Compound; Case; Functional; Remark; log10 uptake-rate ratio, W(110) over Si3N4, at 350 °C (lower bound); Orders of magnitude by which uptake on W(110) is faster than on Si3N4 at 350 °C, upper limit
bare W(110) versus amorphous Si3N4 with surface densities of 4.3 nm⁻² NH2 and 4.3 nm⁻² NH; "initial uptake of trichloro(cyclopentadienyl)hafnium after the inhibitor acetylacetone (enol) (100 Pa; a layer with a one-molecule gap in each cell wherever it stays), p_precursor = 10 Pa"; transition-state theory on optB88-vdW//r2SCAN+rVV10 (no better than guessing on published processes); "r2SCAN+rVV10 missed its lab check on sticking probabilities; first steps on ideal surfaces, not a film's selectivity; one patch of a glass that a learned potential made; the limits are for a further step that takes 1 s or no time; the slab has a lower form; this approach missed its lab check on selectivity; uptake on W(110) may be too high"; 13.1; 16.7